{"compound": "lone niobium adatom on suspended monolayer 1H-WS2 with one W and three of its coordinating S atoms missing, cut from the upper surface", "system": "binding site reached from above, in-plane periodic sheet, 77 atoms per cell excluding the adatom", "method": "r2SCAN+rVV10", "highest filled level relative to the vacuum (on the atom's side) [eV]": -5.45, "lowest empty level relative to the vacuum (on the atom's side) [eV]": -5.12}